Calculations on an In atom (neighbours O at 1.98, 2.08, 2.10 and 2.10 Å; nearest metal Ga at 3.16 Å; 2.65 Å from the defect) at an O vacancy (charge +1; the missing O was bonded to 2 In and 2 Ga; nearest metals In at 2.0 Å, Ga at 2.1 Å, Ga at 2.3 Å, In at 2.6 Å and Zn at 2.9 Å) in InGaZnO4 (amorphous) with HSE06 on r2SCAN geometries (remark: not checked against measurements; a learned potential made the glass; it may ionize in a larger cell; this method's Ga and In couplings were 30 to 70% too small in two measured radicals; the isotropic part lacks core polarization; this form is never the stable one in HSE06) yield an a_iso(¹¹⁵In) of 185 MHz, a ¹¹⁵In A-tensor principal value (smallest by absolute value) of 180 MHz, a ¹¹⁵In HFCC (intermediate-magnitude principal component) of 181 MHz and a strongest principal hyperfine coupling to the indium-115 nucleus of 196 MHz.